Simulation summary

With PET-OMAD-S+D3(BJ) (machine-learned potential), we obtain for CGSe (Pm) (at 0.5 GPa) a lowest optical phonon at the zone centre (negative if imaginary) of 61.35 cm⁻¹.
Calculations on AsBaLi (P-6m2) with LDA yield a volume of 25.5 Å³/atom.